Simulation summary

CaGa4Ti2 [I4/mmm] by r2SCAN+SOC → computed E_gap 0.0 eV
CoHfRuZr [F-43m] by PBEsol+DMFT → computed E_gap 0.0 eV
ClHgTl (100) [P4/nmm], 6.5 Å film by r2SCAN+SOC → computed E_gap 2.0 eV
Ag2Ca3Zn (110) [P4/mmm], 5.1 Å film by r2SCAN+SOC → computed E_gap 0.0 eV